{"formula": "zinc-blende AlP", "xc": "HSE06", "volume [Å³/atom]": 20.6}
{"formula": "TaNi4Pb", "sg": "Cmcm", "xc": "r2SCAN", "net moment [μB/atom]": 0.00}